Formula & Method & Remark & Reaction threshold energy from thermochemistry at 0 K [eV] \\
\hline
gas-phase dissociative ionization e⁻ + InCl(OMe) → InCl + OCH3⁺ (rearranged) + 2 e⁻ & B2GP-PLYP-D3(BJ)//ωB97X-D3(BJ) & not checked against measurements & 8.17 \\
polar dissociation of an isolated CrOCl₄ molecule to CrCl₄⁺ and O⁻ by electron impact & PBE0-D3(BJ)//ωB97X-D3(BJ) & not checked against measurements & 10.91 \\